According to r2SCAN+rVV10, tetragonal pentatungsten trisilicide (110)/cubic Ti3InN(110) has a work of separation of 4.31 J/m², a shortest distance across of 2.47 Å and a contact potential of 1.21 eV.
According to r2SCAN+rVV10 with HSE06 band edges, orthorhombic calcium titanate (001) grown on tetragonal InGaP2(100) [zincblende (110)] has a valence offset (film less substrate) of -3.13 eV and a conduction offset (film less substrate) of -0.98 eV.
According to r2SCAN+rVV10 with HSE06 band edges, the interface between tin(100) and Zr-terminated orthorhombic perovskite-structured calcium zirconate (010) has an electron barrier of 1.93 eV.
According to r2SCAN meta-GGA, a crystalline Ir3Tc electrode on zirconia (remark: a learned potential made the glass) has a work function of the parted electrode of 5.349 eV and a unrelaxed work of separation of 1.717 J/m².
According to r2SCAN+rVV10, cubic ruthenium aluminide (110)/tetragonal FeNi(100) has a work of separation of 4.62 J/m², a shortest distance across of 2.38 Å and a contact potential of 0.32 eV.
According to r2SCAN+rVV10, tetragonal Ti5Te4(110)/monoclinic indium niobate (010) (remark: this method failed a lab check: work of separation) has a work of separation of 1.12 J/m².
At the HSE06+SOC level, the interface of InAs1−xSbx (x = 0.0625) with aluminum antimonide, pseudomorphic on InAs(001) shows an electron barrier from the first layer into the second of 1.354 eV, a hole barrier from the first layer into the second of -0.147 eV, a computed first layer's gap of 0.212 eV and a computed second layer's gap of 1.419 eV.
According to r2SCAN+rVV10 with HSE06 band edges, orthorhombic barium carbonate (001) grown on orthorhombic barium zinc oxysulfide (010) has a valence offset (film less substrate) of 0.85 eV and a conduction offset (film less substrate) of 3.73 eV.
At the r2SCAN+rVV10 level, Pm-3m YPd3(110) on R3m BaTiO3(11-20) (remark: this method failed a lab check: work of separation) shows a work of separation of 1.88 J/m².
At the r2SCAN+rVV10 level, cubic lanthanum zirconate (110)/orthorhombic La3TaO7(001) shows a work of separation of 1.64 J/m² and a shortest distance across of 1.94 Å.
At the r2SCAN with HSE06 band edges level, a cobalt monosilicide contact on AlGaN2(10-10) (remark: this method failed its lab check) shows an electron barrier of 1.71 eV and a hole barrier of 2.47 eV.
According to r2SCAN meta-GGA, largely disordered PbRh on amorphous ZrO2 with 4.5 O/nm² between them (remark: a learned potential made the glass; this method failed its lab check) has an effective work function of 5.112 eV.
At the HSE06 hybrid DFT level, Zn-for-Ga substitution at the Ag/GaAs interface, Ag(110) on GaAs(110) (incorporated dose: 2.2x10^14 at/cm2) (remark: an idealized interface; the same calculation in r2SCAN failed its lab check on Si and Ge) shows an electron barrier of 0.86 eV and a hole barrier of 0.49 eV.
According to r2SCAN meta-GGA, Hf5Ge3 on Ga2AsSb(001) has an interface energy of 0.36 J/m².
At the r2SCAN+rVV10 with HSE06 band edges level, P3121 GeO2(10-10) on Pnnm FeP2(001) shows a valence offset (film less substrate) of -2.41 eV and a conduction offset (film less substrate) of 1.40 eV.
According to r2SCAN meta-GGA, H in an interstitial site at the interface of a CoSi2(001) film with a Si0.5Ge0.5(001) substrate (incorporated dose: 0.81x10^14 at/cm2) (remark: a nearly equal site gives another shift; the contact is strongly strained; an idealized interface; this method failed its lab check) has a segregation energy (from the interior of Si0.5Ge0.5) of -1.11 eV and a segregation energy (from the interior of CoSi2) of 0.07 eV.
At the r2SCAN+rVV10 level, hexagonal niobium diboride (10-11)/cubic yttrium oxide (110) (remark: this method failed a lab check: work of separation) shows a work of separation of 1.27 J/m².
At the r2SCAN+rVV10 with HSE06 band edges level, tetragonal copper aluminum ditelluride (110) grown on cubic strontium zirconate (110) shows a valence offset (film less substrate) of 3.16 eV and a conduction offset (film less substrate) of 0.43 eV.
According to dielectric-dependent PBE0, Zr0.9P0.1O2.05 on a germanium substrate (remark: a learned potential made the glass; this method failed its lab check) has a computed insulator gap of 5.796 eV.
At the r2SCAN+rVV10 with HSE06 band edges level, monoclinic dicopper tin trisulfide (010) grown on cubic indium arsenide (110) shows a valence offset (film less substrate) of 0.30 eV and a conduction offset (film less substrate) of 0.62 eV.
At the r2SCAN meta-GGA level, a CrSi3 electrode on zirconia (remark: a learned potential made the glass; this method failed a lab check: effective work function on HfO₂) shows an effective work function of 3.848 eV.
According to r2SCAN meta-GGA, a lutetium monosilicide contact on Ga2AsP(001) has an interface energy of -0.84 J/m².
According to r2SCAN meta-GGA, an a-SiO2/mostly crystalline HfO2 interface with a 75/25 Sn/Na mixed-oxide layer (remark: a learned potential made the glass) has a threshold shift of -0.454 V, an added thickness of 2.459 Å and an energy per cation from its crystalline oxide of 0.185 eV.
At the r2SCAN+rVV10 level, P63/mmc Ru(0001) on Fm-3m RbCl(100) (remark: this method failed a lab check: work of separation) shows a work of separation of 0.44 J/m².